We ran r²SCAN on Mn6Mo2CrSi3 in C2/m, #12 and found that its ρ is 7.922 g/cm^3, its average nearest-neighbor distance is 2.437 Å, its a-axis lattice constant is 8.094 Å, its lattice parameter b is 5.628 Å, its lattice parameter c is 6.326 Å and its angle β between the conventional lattice vectors a and c is 106.9 deg.